DFT results

According to rev-vdW-DF2, cyclo[CCHCHCHCHCH] adsorbed on Al-terminated γ-TiAl(110) has a shortest C–Al bond length between adsorbate and surface of 2.10 Å and a longest intra-adsorbate C-C bond length of 1.42 Å. According to rev-vdW-DF2, CH2CCHCHCHCHCHCH adsorbed on Al-terminated θ-CuAl2(001) has a shortest C–Al bond length between adsorbate and surface of 2.00 Å and a longest intra-adsorbate C-C bond length of 1.52 Å. At the rev-vdW-DF2 level, CH3N(CH2)CH2 adsorbed on Al3Sc(111) exposing both Al and Sc atoms shows a shortest C–Al bond length between adsorbate and surface of 2.16 Å, a shortest C–Sc bond length between adsorbate and surface of 2.60 Å, a shortest N–Sc bond length between adsorbate and surface of 2.17 Å and a r(C–N) within the adsorbate of 1.47 Å. According to rev-vdW-DF2, chain-C6 adsorbed on Al-terminated Al3Ti(110) (chain-C6: a chain of bare carbon atoms) has a shortest C–Al bond length between adsorbate and surface of 1.93 Å, a shortest C–Ti bond length between adsorbate and surface of 2.28 Å and a longest intra-adsorbate C-C bond length of 1.54 Å. At the rev-vdW-DF2 level, cyclo[CH2CH2CH2CH2CH] adsorbed on Al-terminated RuAl(100) shows a shortest C–Al bond length between adsorbate and surface of 2.04 Å and a longest intra-adsorbate C-C bond length of 1.55 Å.